Crystal, Symmetry, Case, Theory, Remark, Result, measured
Li2ScNbS4, P2/m, -, WC, -, theoretical electronic band gap 0.00 eV, -
SnGeSeTe, Cm, "(010) surface, 10.4 Å film", PBE, -, ionization potential (IP) 4.51 eV, -
ordered Mg0.5Zn0.5Si0.5Ge0.5O3, R3, -, PBEsol, -, hole effective mass (harmonic mean over directions) 2.620 m₀, -
ordered In0.5Ga0.25Al0.25Sb0.75As0.25, Pmm2, -, PBEsol, -, theoretical electronic band gap 0.00 eV, -
ordered MoSSe0.5Te0.5, P3m1, "point defect Sb_Mo (site 4 of 4), sublattice concentration 1/12", vdW-DF, doubtful: it includes the strain energy of another functional's geometry, energy of substitution 3.69 eV, -
Ge, Ia-3, -, PBEsol, -, average DOS within approximately ±0.4 eV of the Fermi level 0.215 states/eV per atom, -
monoclinic AlNbO4, -, "(100) facet, thickness t = 5.8 Å", HSE06, -, EA 3.47 eV, -
ordered In0.4Ga0.4Al0.2P, Cm, "point defect V_P^{0} (next to 2 Ga and 2 In), 30-atom supercell", PBEsol, -, average nearest-neighbor outward relaxation at the defect site -0.190 angstrom; largest displacement magnitude among host-lattice atoms 0.489 angstrom, -
ordered Hf0.5Zr0.5O2, I-4m2, "(100) facet, thickness t = 6.0 Å", PBEsol, -, ionization potential (IP) 6.50 eV, -
Na6ZnGe2, C2/m, "(010) facet, thickness t = 5.2 Å", r2SCAN, -, average DOS within approximately ±0.2 eV of the Fermi level 0.235 states/eV per atom, -
Zn2NCl, P3m1, "2D form, number of layers: 4", LDA, doubtful, electron work function 3.53 eV, -
Mg2SnZnO4, I4mm, "(110) facet, thickness t = 8.7 Å", PBEsol, -, mean NN distance 2.003 angstrom; slab thickness between the outermost nuclei 8.414 angstrom; minimum atomic pair distance r_min 1.891 angstrom, -
SnGe2N4, P21/m, "(010) facet, thickness t = 8.0 Å", HSE06@PBE, -, theoretical min. direct gap 1.262 eV, -
rutile VO2, P42/mnm, "(001) surface, 7.1 Å film", PBEsol, -, electron work function 4.91 eV, VO2 (P21/c): work function 4.81 eV
Au5Ag, C2/m, "(110) facet, thickness t = 5.4 Å", PBE, -, average DOS within approximately ±0.2 eV of the Fermi level 0.256 states/eV per atom, -
Nb2GeS, Imm2, "(010) facet, thickness t = 5.2 Å", PET-OMat-S (machine-learned potential), -, specific surface energy 1.78 J/m^2, -